Computed values

silicon (Fd-3m), interstitial arsenic atom at a 90° Shockley partial dislocation, Burgers vector 1/6⟨112⟩, line along ⟨110⟩, glide plane (111), core structure: glide set, with the single-period reconstruction, one defect per 15.4 Å of line by HSE06 on r²SCAN geometries (remark: not checked against measurements) => stable q (core site, EF − EV = Eg/2) 0.00 e, equilibrium charge state q in the bulk for EF = E_VBM + Eg/2 0.00 e, +1/0 charge-state transition energy at the dislocation core, referenced to the bulk valence band edge 0.27 eV, 0/-1 charge-state transition energy at the dislocation core, referenced to the bulk valence band edge 0.68 eV, charge transition level ε(+3/0) in the bulk, relative to the VBM 0.36 eV, charge transition level ε(0/-1) in the bulk, relative to the VBM 0.81 eV
regular Ge-Ge bond with an added F atom near the GeO2/Ge(001) interface, 1.1 Å into the Ge from interface 1 by r2SCAN (remark: one site in one model; not checked against measurements) => energy of passivation with F2 molecules as the source or sink of atoms (EF midway between the Ge VBM and CBM, negative if exothermic) -2.58 eV, reaction energy ΔE of defect + HF → passivated defect + 1/2 H2 (Fermi level at Ge midgap, negative when exothermic) 0.24 eV
tetragonal (P42/nmc) HfO2 with Y on 6.25% of the cation sites and Nb on 6.25% of the cation sites, clamped to the polar phase's (001) plane at -2% biaxial strain, in its own lowest orientation, one quasi-random Hf28Y2Nb2O64 cell by r²SCAN+rVV10 (remark: this method missed its lab check; the tetragonal cell is distorted, and is tetragonal only on average) => relative energy with respect to the ferroelectric Pca2_1 film 35.2 meV per formula unit
nitrided SiO2 on the polar faces of 4H-SiC, Si atom (bonded to 1 H at 1.80 Å and 3 C at 1.81 Å; bonded to the added H; 3.8 Å into the 4H-SiC from the interface at the Si face (0001) of 4H-SiC) at interstitial H (charge +1; 2.0 Å into the 4H-SiC from the interface at the Si face (0001) of 4H-SiC) in a stack by PBEsol ΔSCF on HSE06 geometries (remark: atoms' shifts narrowly missed their lab check; one small model of the interface; the frozen core made Si's shifts 12% too large in test molecules) => ΔEB(Si 2p) relative to the mean EB inside the 4H-SiC without the defect 1.10 eV, ΔE_init(Si 2p) relative to the mean binding energy inside defect-free 4H-SiC 1.21 eV, final-state (FS) part of the silicon 2p photoemission line shift from the interior average of the 4H-SiC in the absence of the defect -0.11 eV
Cu replacing Ga near the interface of an amorphous Al2O3 layer on amorphous InGa3Zn2O8, 0.4 Å into the amorphous InGa3Zn2O8 from interface 1, at a site bonded to 4 O, Fermi level at the VBM of amorphous InGa3Zn2O8, against fcc Cu and α-Ga by r2SCAN (remark: one site in one model; not converged with the cell's size; not checked against measurements) => defect formation energy in charge state -2 7.13 eV
HfS2 (P-3m1) with 2.08% of the S sites occupied by Br (6.2×10²⁰ cm⁻³), bulk layered crystal, periodic array of neutral dopants, at the undoped r2SCAN+rVV10 lattice, no spin-orbit coupling by LAK on r²SCAN+rVV10 geometries (remark: the same calculation in HSE06 missed its lab check) => c-axis electron conductivity mass of the pristine host under equivalent rigid-band n-type doping 3.81 m_0, optical effective mass normal to c of the undoped host at the same electron density in the rigid-band approximation 0.520 m_0
iron monoaluminide (Pm-3m), in shear on (110) along [001], other stresses relaxed by r2SCAN (remark: a lower, probably false magnetic state was set aside; run without spin, though a magnetic state lies lower at the highest stress; past the first instability in r2SCAN) => shear force per unit deformed area at 17.5% shear strain 21.9 GPa, shear force per unit deformed area at 21% shear strain 23.4 GPa, shear force per unit deformed area at 24.5% shear strain 24.0 GPa, shear force per unit deformed area at 28% shear strain 24.1 GPa, shear force per unit deformed area at 31.5% shear strain 23.7 GPa, shear force per unit deformed area at 35% shear strain 22.9 GPa
incoming O atom adsorbed on Ir(111) with 7.8 CO per nm² already on the surface, 1.03 nm² cell by rev-vdW-DF2 => Bader charge on the adsorbate (net) -0.77 e, work function change upon adsorption, ΔΦ 0.02 eV, highest adsorbate normal-mode frequency (harmonic approximation) 498 1/cm
NiAl (Pm-3m), under a constant hydrostatic tension of 2 GPa, in tension along [100], other stresses relaxed, stress and strain counted from the hydrostatic state by r2SCAN (remark: past the first instability in r2SCAN) => lateral strain in the [010] direction at 40% elongation -10.5 %, lateral strain in the [010] direction at 42.5% elongation -10.7 %, lateral strain in the [010] direction at 45% elongation -10.8 %, lateral strain in the [010] direction at 47.5% elongation -10.9 %, lateral strain in the [010] direction at 50% elongation -11.0 %, lateral strain in the [010] direction at 52.5% elongation -11.1 %
F at the Al Σ3 (111)[1-10] symmetric tilt GB (fcc), one solute atom per 0.83 nm² by r2SCAN (remark: not checked against measurements) => free-surface segregation energy from its most stable form, off the lattice sites beside an empty Al site, in bulk Al (negative if bound) (solute left where the cleavage finds it) -1.37 eV
reaction iPr-amd* → CH3CH(CH3)NCCH3* + CH3CH(CH3)N* on Al-terminated Ni2Al3(10-11), iPr-amd: N,N'-diisopropylacetamidinate by harmonic transition-state theory on rev-vdW-DF2 (remark: this method missed its lab check on barriers) => decadic logarithm of the forward rate coefficient in s⁻¹ at 200 °C 7.3, decadic logarithm of the forward rate coefficient in s⁻¹ at 300 °C 8.2, decadic logarithm of the forward rate coefficient in s⁻¹ at 400 °C 8.8, log10 of the backward rate constant in site⁻¹ s⁻¹ at 300 °C and unit coverages 0.3
Zn2SnO4 (P4122) with W on 6.25% of the Zn sites (1.5×10²¹ cm⁻³), periodic array of neutral dopants, site beside 6 O, at the undoped r2SCAN lattice, site symmetry 2, no spin-orbit coupling by HSE06 on r²SCAN geometries (remark: not checked against measurements; unreliable, as the coarse k-mesh may polarize the carriers falsely) => minority-spin VBM minus majority-spin VBM 0.029 eV, difference in conduction band edge energy between spin channels (minority minus majority) 0.041 eV